Simulation summary

## Hf2MnPd (Fm-3m)
mTASK results
density of states within about 0.2 eV of the Fermi level: 0.822 states/eV per atom
mean Fermi velocity: 3.589 10⁵ m/s